formula  space group  system  functional  remark  result
TiIrCoGe  #119  -  PBEsol+DMFT  -  calculated energy gap 0.00 eV
CsNaS  #166  -  PBEsol  -  bulk modulus K 14 GPa
RuRh2Ga3  #123  -  MS-PBEl  -  electronic DOS in a window of about ±0.4 eV centered on the Fermi energy 0.307 states/eV per atom
SrScPt2Zn  #119  -  r2SCAN  -  cell volume per atom 21.2 Å³/atom
SnGe2STe2  P3m1  -  r2SCAN  -  hole effective mass mh* harmonically averaged over directions 0.232 m_0
Bi4S3SeTe2  #160  -  PET-MAD-S 1.6+D3(BJ) (machine-learned potential)  -  cell volume per atom 29.2 Å³/atom
MgScTa  #156  -  HSE12  -  cell volume per atom 21.1 Å³/atom
BaSrHfPtO6  Cm  -  PBEsol  -  modulus of rigidity (Hill average) 59.10 GPa; E_Hill 159.7 GPa; ω_max(Γ) of the simulation cell 804.2 cm-1; Sr2HfPtO6–Ba2HfPtO6 mixing energy (C2/m endmembers as reference) 10.95 meV/atom; Poisson's ratio (Voigt–Reuss–Hill average) 0.351; isotropic aggregate VP 5.426 km/s
AlAsSiSe  P3m1  -  PET-MAD-S 1.6+D3(BJ) (machine-learned potential)  -  softest optical mode frequency at q = 0 (negative if unstable) 71.07 cm-1
SnSi5C6  #25  -  HISS  -  bulk modulus K 227 GPa
silver aluminium telluride  #84  -  MACE-MPA-0 (machine-learned potential)  -  softest optical mode frequency at q = 0 (negative if unstable) 34.23 cm-1
Na2BaP2  #139  -  HSE06  -  formation energy from the elements -0.69 eV/atom
Sn3Si4  #166  -  PBEsol  -  electronic DOS in a window of about ±0.4 eV centered on the Fermi energy 0.063 states/eV per atom; modulus of rigidity (Hill average) 39.08 GPa; E_Hill 97.51 GPa; elastic tensor component C11 120.8 GPa; elastic tensor component C12 40.06 GPa; elastic tensor component C13 31.08 GPa
PtPN  P213  -  HSE06  doubtful  PtN2–PtP2 mixing energy (Pa-3 endmembers as reference) -120.7 meV/atom
WRu3Al2  #123  (100) biaxial strain, ε = +1%  HISS  -  cell volume per atom 13.7 Å³/atom
TaNbCSe2  #156  -  r²SCAN+D3(BJ)  -  formation energy from the elements -0.93 eV/atom